First-principles data

When Ta2V3Mo (R-3m) is calculated with SevenNet-0 (machine-learned potential), the incompressibility is 214 GPa.
We ran DFT-PBEsol on HgMg5S4Te2 (R3) and found that its ΔHf is -0.99 eV/atom.
We ran DFT-HSE06 on BaSr2ZrAl2O9 (P-3m1) (+0.5% biaxial strain in the (0001) plane) and found that its average DOS within approximately ±0.4 eV of the Fermi level is 0.455 states/eV per atom, its E(ε) − E(0) is 0.637 meV atom⁻¹ and its average in-plane stress (tensile positive) is 1.538 GPa.
When PbSn2Se3 (P-3m1) is calculated with DFT-PBEsol, the single-crystal elastic constant C44 is 50.05 GPa, the Hill-averaged Poisson ratio is 0.259, the longitudinal wave velocity of the polycrystalline aggregate is 3.729 km s⁻¹, the polycrystalline shear wave velocity is 2.128 km s⁻¹ and the elastic-constant Debye temperature TD is 234.6 K.